Calculated properties

Calculations on the reaction Si-H + NH3 → Si-NH2 + H2 of one molecule with one Si-H bond in Si36N22C28H54 model of a-SiCN:H at 39 at% H (at one 1.49 Å bond picked for a low product, with the attacked Si bonded to 1 H, 2 N and 1 C, and the leaving H to 1 Si, at the transition state) with r²SCAN+rVV10 (remark: the glass is a bond-switching model; other bonds change too) yield a wavenumber of the imaginary mode with the remaining glass immobilised of 466 cm^-1, a Si–H distance (attacked atom to leaving atom) of 2.50 Å, a Si–N distance (attacked atom to the molecule's N) of 1.83 Å, a distance between the attacking molecule's nitrogen and the transferring hydrogen of 1.19 Å and a distance of the transferred hydrogen atom from the leaving hydrogen atom of 1.13 Å. With ωB97M-V//r²SCAN+rVV10, we obtain for the reaction Zn* + 2 F* + PMe3(g) → Zn vacancy + ZnF2(PMe3)(g) at a top Zn atom (originally bonded to 5 F) on (110) surface of ZnF2 (in-plane supercell area: 1.65 nm2) (remark: not checked against measurements) a net reaction energy per atom removed of 2.86 eV. Calculations on (di-sec-butylamino)silane adsorbed on α-cristobalite SiO2(101) with 4.9 single silanols per nm² (non-dissociative adsorption, θ = 0.61 nm⁻²) with rev-vdW-DF2//r²SCAN+rVV10 (remark: the same calculation in r2SCAN+rVV10 missed its lab check) yield an adsorption energy, defined as E(adsorbate/surface) − E(surface) − E(free adsorbate) of -0.65 eV. Calculations on interstitial W in wurtzite GaN [P63mc] (charge +3, spin 1/2, about Cs symmetry, nucleus: Ga with 4 N at 1.90 to 1.97 Å, 2.95 Å from the atom with the most spin, mean of 2 alike) with PBEsol on HSE06 geometries (remark: the isotropic part lacks core polarization) yield an isotropic hyperfine parameter a(⁶⁹Ga) of 137 MHz and an anisotropic part (A∥ − a_iso)/2 of the ⁶⁹Ga hyperfine interaction of 4.70 MHz. With rev-vdW-DF2, we obtain for SiHCH3* dissociation to SiCH3* + H* over the hexagonal MoSi2(10-11) surface with Si termination (remark: not checked against measurements) an energy change of the surface reaction, each species adsorbed on its own of -0.50 eV. With PBEsol, we obtain for the coincidence interface of Cu(111) with Al-terminated wurtzite AlN(0001) (lattices matched 13:9 by surface cells, in-plane rotation 13.9°, AlN lattice strained to fit by -2.2% and -2.2%) (remark: the same calculation in r2SCAN missed its lab check; an idealized interface; depends a little on the partner's thickness) a work of adhesion per unit area of 3.38 J/m2. Calculations on Rh/1H-WS2 monolayer with one upper-face S monovacancy (one Rh atom, no substrate) with rev-vdW-DF2 on r²SCAN+rVV10 geometries (remark: not checked against measurements) yield an activation energy for passing through the sheet from above, starting from the landing site of 5.45 eV and a through-layer migration barrier for an atom landing on the lower face, relative to its landing site of 3.49 eV. With rev-vdW-DF2, we obtain for O at a subsurface interstitial site of Rh(100) (most favorable subsurface site in the top 2.15 Å for the most weakly adsorbed atom at a coverage of 10.4 O atoms per nm² (6 per supercell), the rest left on the surface) (remark: this method missed its lab check on pure metals; the layer reconstructs the surface, and other reconstructions may be lower) a ΔE vs. O(ads) of 0.80 eV. Calculations on a substitutional Au atom in fcc iridium [Fm-3m] with RPBE (remark: the same calculation in PBEsol missed its lab check) yield an isotropic elastic dipole (positive for lattice expansion) of 6.7 eV. With collision-limit rate theory on PBE0-D3(BJ)//ωB97X-D3(BJ) (ωB97X-V for some structures), we obtain for the gas-phase formation of Mo(HCOO)Cl4 and HCl from MoCl5 and HCOOH by protonolysis (remark: the same calculation in ωB97M-V missed its lab check on rates; no saddle was found, and the real rate may be far lower) a base-10 logarithm of an upper limit to the limiting high-pressure rate constant k_∞ in cm³ molecule⁻¹ s⁻¹ at 100 °C of -10.9, a base-10 logarithm of an upper limit to the limiting high-pressure rate constant k_∞ in cm³ molecule⁻¹ s⁻¹ at 200 °C of -10.8, a base-10 logarithm of an upper limit to the limiting high-pressure rate constant k_∞ in cm³ molecule⁻¹ s⁻¹ at 300 °C of -10.8 and a base-10 logarithm of an upper limit to the limiting high-pressure rate constant k_∞ in cm³ molecule⁻¹ s⁻¹ at 400 °C of -10.7. Calculations on RuO4 adsorbed on a full inhibitor layer of pivalic acid (bound by tBuCOOH + NH2* → C5H9O2* + NH3; 3.4 per nm²) on amorphous Si3N4 with surface densities of 4.3 NH2 and 4.3 NH per nm² (at a gas pressure of 10 Pa, in a 1.16 nm² simulation cell) with transition-state theory on HSE06-D3(BJ)//r²SCAN+rVV10 (remark: not checked against measurements; its electronic state is in doubt; one patch of a glass that a learned potential made; the slab has a lower form; with estimated vibrations) yield a lg θ_eq for molecular adsorption at 250 °C, with no reactions considered of -9.4. Calculations on the band of the symmetric Si-H stretch of SiH3 bonded to Ge (one mode per cell) at the reacting site after the step Si2H6(g) → SiH3* + SiH3* (at the two atoms of one dimer (bare Si and bare Ge)) on otherwise H-terminated Si(001)-2×1 (slab model with a cell area of 2.4 nm²) with r²SCAN+rVV10 (remark: not checked against measurements; this method's intensities are noisy on Si and Ge, and weak ones by twofold or more; the product may have lower forms) yield an out-of-plane IR intensity per cell of 19 km/mol.